Formula	Space group	Theory	Volume [Å³ per atom]
rhombohedral Ti3 W4	R-3m	r2SCAN+SOC	16.0
TiVC2	P63/mmc	DFT-r2SCAN	9.5